Simulation summary

* beryllium zinc sulfide (BeZnS2) in No. 160, -1.6% biaxial strain in the (0001) plane: GGA-PBEsol strain-induced change in total energy 5.371 meV per atom, mean biaxial stress (tension positive) -2.987 GPa